Crystal & Space group & Method & Remark & Result \\
\hline
TlLaSe2 & R-3m & G0W0 with the Wannier-Mott model (from r²SCAN) & estimated for the indirect exciton, with the direct one at 2.90 eV, and with the binding by the Wannier-Mott model & computed optical band gap (G0W0-BSE) 2.36 eV \\
Gd$_6$N$_3$Cl$_4$F$_5$ & P$\bar{4}$m2, #115 & DFT-r2SCAN & - & highest magnetic moment on any atom 6.86 μ_B; volume magnetization μ$_{0M}$ 0.00 T; energy advantage of parallel spin alignment over the best alternative arrangement -2 meV per magnetic atom \\
Y$_2$ZnFeO$_6$ & P2$_1$/c, #14 & r²SCAN+U & - & highest magnetic moment on any atom 3.40 μ_B; volume magnetization μ$_{0M}$ 0.41 T; energy advantage of parallel spin alignment over the best alternative arrangement 6 meV per magnetic atom \\
RbHgF$_4$ & I4$_1$/a, #88 & DFT-r2SCAN & - & magnetization M 0.0 μB per atom \\